DFT results

A Ca-for-Te substitution in α-tellurium(IV) oxide (P41212) was studied in r2SCAN with HSE06 band edges (remark: such peaks were too low in GaN), where its Eem (radiative e⁻ capture, initial charge 0) equals 1.20 eV.